DFT (PBE) gives a neutral lead vacancy defect (Vac(Pb)) (site 1 of 3) in MgPb3O4 [P4mm] (32-atom cell, from the pure elements) (remark: doubtful: it includes the strain energy of another functional's geometry) a defect formation energy of 3.70 eV.

DFT (PBEsol) gives Al substituting for In in InGaZnO4 [R3m] (1 in 4) a lattice constant a of 3.269 Å, a c-axis lattice parameter of 25.68 Å, an average distance from the dopant site to its 6 nearest neighbors of 1.987 Å and a ΔV_atom/V_atom of -3.326 %.

DFT (PBE) gives a tellurium-for-phosphorus substitution (Te(P)) in antifluorite diiridium phosphide (1 in 8) a substitution energy E_sub of 2.92 eV.

rev-vdW-DF2 predicts that an iodine-for-tellurium substitution (I(Te)) (next to 3 W) in NbWTe4 [P-6m2] (1 in 16) (remark: doubtful: the average over energy may be far from the value at the Fermi level itself, and can even change the other way) has an electronic DOS in a window of about ±0.4 eV centered on the Fermi energy of 0.475 states/eV per atom.